Computed values

Q: What does ωB97M-V//ωB97X-D3(BJ) (ωB97X-V for some structures) give for the reactant complex of the gas-phase oxidative addition Ru(cymene) + HCl → RuH(cymene)Cl (triplet; cymene: p-cymene) (remark: not checked against measurements)?
A: The 298 K enthalpy referenced to the isolated reactants is -45.9 kJ mol⁻¹.

Task: estimate the r2SCAN-D4//ωB97X-D3(BJ) result for the product complex of the vapor-phase ligand redistribution NbI5 + Al(CH3)3 → Nb(CH3)I4 + Al(CH3)2I (singlet) (remark: not checked against measurements).
Answer: 298 K enthalpy referenced to the isolated reactants -79.7 kJ mol⁻¹

Task: estimate the PBE0-D3(BJ)//ωB97X-D3(BJ) result for the reactant complex of the gas-phase reaction WCl5 + Si(OH)(CH3)(OSiH3)2 → W(OSi(CH3)(OSiH3)2)Cl4 + HCl (doublet; second reactant: a molecular model of a silanol beside a methyl; surface modeled: a low-k organosilicate) (remark: not checked against measurements; strong spin-orbit coupling is left out).
Answer: 298 K enthalpy referenced to the isolated reactants -84.5 kJ mol⁻¹

Task: estimate the PW6B95-D3(BJ)//ωB97X-D3(BJ) result for the product complex of the gas-phase oxygen transfer MoO2Br2 + CO → MoOBr2 + CO2 (singlet) (remark: not checked against measurements; spin-contaminated).
Answer: 298 K enthalpy referenced to the isolated reactants 39.6 kJ mol⁻¹

Q: What does PW6B95-D3(BJ)//ωB97X-D3(BJ) give for the product complex of the vapor-phase ligand redistribution RuCl2(CO)3 + Si2H6 → RuHCl(CO)3 + SiH3SiH2Cl (singlet) (remark: not checked against measurements)?
A: The 298 K enthalpy referenced to the isolated reactants is -99.8 kJ mol⁻¹.

Q: What does ωB97M-V//ωB97X-D3(BJ) give for the entrance-channel complex of the gas-phase Al(CH3)2Cl + SiH3N(CH3)2 → Al(N(CH3)2)(CH3)2 + SiH3Cl exchange reaction (singlet) (remark: not checked against measurements)?
A: The 298 K enthalpy referenced to the isolated reactants is -112.7 kJ mol⁻¹.

Task: estimate the r2SCAN-D4//ωB97X-D3(BJ) result for the encounter complex of RuCl2(CO)2 and HCl en route to the oxidative-addition product RuHCl3(CO)2 in the gas phase (singlet) (remark: not checked against measurements).
Answer: 298 K enthalpy referenced to the isolated reactants -56.5 kJ mol⁻¹

Q: What does r2SCAN-D4//ωB97X-D3(BJ) give for the gas-phase VOCl3 + SiH3 abstraction product complex before separation into VOCl2 and SiH3Cl (doublet) (remark: not checked against measurements)?
A: The 298 K enthalpy referenced to the isolated reactants is -153.2 kJ mol⁻¹.

Task: estimate the PBE0-D3(BJ)//ωB97X-D3(BJ) result for an intermediate of the gas-phase ligand exchange MoHCp(CO)3 + AlH3 → MoH2(CO)3 + AlH2Cp (singlet, with both the old and the new bonds) (remark: not checked against measurements).
Answer: 298 K enthalpy referenced to the isolated reactants -22.8 kJ mol⁻¹

Task: estimate the ωB97M-V//ωB97X-D3(BJ) result for an intermediate of the gas-phase ligand exchange TaCl5 + Al(CH3)3 → Ta(CH3)Cl4 + Al(CH3)2Cl (singlet, with both the old and the new bonds) (remark: not checked against measurements).
Answer: 298 K enthalpy referenced to the isolated reactants -82.1 kJ mol⁻¹

Task: estimate the PBE0-D3(BJ)//ωB97X-D3(BJ) (ωB97X-V for some structures) result for the product complex of the vapor-phase ligand redistribution MoF5 + Al(CH3)2Cl → MoClF4 + Al(CH3)2F (doublet) (remark: not checked against measurements).
Answer: 298 K enthalpy referenced to the isolated reactants -162.0 kJ mol⁻¹

Task: estimate the r2SCAN-D4//ωB97X-D3(BJ) result for the reactant complex of the gas-phase reaction C6H5NH2 + Si(OH)3(Si(OH)3) → SiH(OH)3 + Si(OH)3(NHC6H5) (singlet; second reactant: a molecular model of an oxygen vacancy, which is an Si-Si bond; surface modeled: silica) (remark: not checked against measurements).
Answer: 298 K enthalpy referenced to the isolated reactants -45.1 kJ mol⁻¹

Task: estimate the ωB97M-V//ωB97X-D3(BJ) result for an intermediate of the gas-phase ligand exchange Ti(CH3)Cl3 + AlH3 → TiHCl3 + AlH2(CH3) (singlet, with both the old and the new bonds) (remark: not checked against measurements).
Answer: 298 K enthalpy referenced to the isolated reactants -37.2 kJ mol⁻¹

Q: What does r2SCAN-D4//ωB97X-D3(BJ) give for the reactant complex of the gas-phase oxygen transfer WO3 + CO → WO2 + CO2 (singlet) (remark: not checked against measurements)?
A: The 298 K enthalpy referenced to the isolated reactants is -144.6 kJ mol⁻¹.

Q: What does PBE0-D3(BJ)//ωB97X-D3(BJ) give for the reactant complex of the gas-phase oxidative addition Ir(acac)(CO) + H2O → IrH(acac)(OH)(CO) (singlet; acac: acetylacetonate) (remark: not checked against measurements)?
A: The 298 K enthalpy referenced to the isolated reactants is -121.9 kJ mol⁻¹.

Task: estimate the r2SCAN-D4//ωB97X-D3(BJ) result for the reactant complex of the gas-phase ligand exchange Zn(C2H5)2 + Al(CH3)3 → Zn(C2H5)(CH3) + Al(C2H5)(CH3)2 (singlet) (remark: not checked against measurements).
Answer: 298 K enthalpy referenced to the isolated reactants -46.6 kJ mol⁻¹

Q: What does PW6B95-D3(BJ)//ωB97X-D3(BJ) give for the product complex of the vapor-phase ligand redistribution WOF4 + Si2H6 → WH(O)F3 + SiH3SiH2F (singlet) (remark: not checked against measurements)?
A: The 298 K enthalpy referenced to the isolated reactants is -21.6 kJ mol⁻¹.

Task: estimate the PW6B95-D3(BJ)//ωB97X-D3(BJ) result for the reactant complex of the gas-phase oxidative addition RhCp + H2O → RhHCp(OH) (triplet) (remark: not checked against measurements).
Answer: 298 K enthalpy referenced to the isolated reactants -51.4 kJ mol⁻¹

Task: estimate the ωB97M-V//ωB97X-D3(BJ) result for the pre-reaction complex of the gas-phase protolysis CuI + CH3OH → Cu(CH3O) + HI (singlet) (remark: not checked against measurements).
Answer: 298 K enthalpy referenced to the isolated reactants -104.9 kJ mol⁻¹

Q: What does PW6B95-D3(BJ)//ωB97X-D3(BJ) give for the post-reactive complex for RuO4 + Si(OSiH3)3 → RuO3 + Si(O)(OSiH3)3 (gas phase) (doublet; second reactant: a molecular model of an E′ centre, which is a threefold Si with an unpaired electron; surface modeled: silica) (remark: not checked against measurements)?
A: The 298 K enthalpy referenced to the isolated reactants is -402.5 kJ mol⁻¹.

Q: What does ωB97M-V//ωB97X-D3(BJ) give for the reactant complex of the gas-phase protolysis SiH2Cl2 + N2H4 → SiHCl2NHNH2 + H2 (singlet) (remark: not checked against measurements)?
A: The 298 K enthalpy referenced to the isolated reactants is -26.1 kJ mol⁻¹.

Q: What does PW6B95-D3(BJ)//ωB97X-D3(BJ) give for an intermediate of the gas-phase addition MoOCl4 + BCl3 → Mo(BCl2O)Cl5 (singlet, with both the old and the new bonds) (remark: not checked against measurements)?
A: The 298 K enthalpy referenced to the isolated reactants is 24.5 kJ mol⁻¹.

Task: estimate the PBE0-D3(BJ)//ωB97X-D3(BJ) result for the reactant complex of the gas-phase abstraction Ir(MeCp)(chd) + OH → Ir(cyclo[CH2CHCHCHCHCH])(MeCp) + H2O (doublet; chd: 1,3-cyclohexadiene) (remark: not checked against measurements).
Answer: 298 K enthalpy referenced to the isolated reactants -126.9 kJ mol⁻¹

Q: What does ωB97M-V//ωB97X-D3(BJ) give for an intermediate complex in the gas-phase insertion reaction of HfF4 with SiCl2 forming Hf(SiCl2F)F3 (singlet, with both the old and the new bonds) (remark: not checked against measurements)?
A: The 298 K enthalpy referenced to the isolated reactants is -103.1 kJ mol⁻¹.

Q: What does ωB97M-V//ωB97X-D3(BJ) give for the reactant complex of the gas-phase ligand exchange WH2Cp2 + Al(CH3)3 → WH(CH3)Cp2 + AlH(CH3)2 (singlet) (remark: not checked against measurements)?
A: The 298 K enthalpy referenced to the isolated reactants is -73.7 kJ mol⁻¹.

Task: estimate the PW6B95-D3(BJ)//ωB97X-D3(BJ) result for the reactant-complex minimum on the gas-phase potential energy surface for the silylation RhCl3 + Si2H6 → Rh(SiH3)Cl2 + SiH3Cl (singlet) (remark: not checked against measurements; a ground state's spin is unsure).
Answer: 298 K enthalpy referenced to the isolated reactants -108.5 kJ mol⁻¹

Q: What does PBE0-D3(BJ)//ωB97X-D3(BJ) give for an intermediate of the gas-phase reaction Hf(CH3O)3Cp + HOSiH2OSiH2OH → Hf(OSiH2OSiH2OH)(CH3O)3 + CpH (singlet, whose only reacting bonds are the old H-O and the new Hf-O and the new H-C; path: direct proton transfer from the second OH; second reactant: a molecular model of a pair of neighbouring silanols; surface modeled: silica) (remark: not checked against measurements)?
A: The 298 K enthalpy referenced to the isolated reactants is -60.7 kJ mol⁻¹.

Q: What does PBE0-D3(BJ)//ωB97X-D3(BJ) give for the pre-reactive complex for gas-phase ligand exchange between Co(CH2CHCH2)(CO)3 and BH3 to form CoH(CO)3 and BH2CH2CHCH2 (singlet) (remark: not checked against measurements)?
A: The 298 K enthalpy referenced to the isolated reactants is -69.6 kJ mol⁻¹.

Q: What does PBE0-D3(BJ)//ωB97X-D3(BJ) give for an intermediate of the gas-phase ligand exchange B(CH3)3 + AlH3 → BH(CH3)2 + AlH2(CH3) (singlet, with both the old and the new bonds) (remark: not checked against measurements)?
A: The 298 K enthalpy referenced to the isolated reactants is -84.5 kJ mol⁻¹.

Task: estimate the PBE0-D3(BJ)//ωB97X-D3(BJ) result for the RhCl(PF3)2···H pre-reaction complex for gas-phase abstraction leading to Rh(PF3)2 + HCl (doublet) (remark: not checked against measurements).
Answer: 298 K enthalpy referenced to the isolated reactants -175.7 kJ mol⁻¹

Task: estimate the PW6B95-D3(BJ)//ωB97X-D3(BJ) result for the reactant complex of the gas-phase ligand exchange Rh(CH2CHCHCH2)Cp + AlCl3 → Rh(CH2CHCHCH2)Cl + AlCpCl2 (singlet) (remark: not checked against measurements).
Answer: 298 K enthalpy referenced to the isolated reactants -115.6 kJ mol⁻¹

Task: estimate the r2SCAN-D4//ωB97X-D3(BJ) result for the entrance-channel complex of the gas-phase AlCl3 + SiH3N(CH3)2 → Al(N(CH3)2)Cl2 + SiH3Cl exchange reaction (singlet) (remark: not checked against measurements).
Answer: 298 K enthalpy referenced to the isolated reactants -152.7 kJ mol⁻¹